{"compound": "calcium scandium zirconium nitride CaSc₂ZrN₄", "space_group": "I4/mmm, no. 139", "method": "DFT (r2SCAN)", "magnetization M [Bohr magnetons per atom]": 0.00}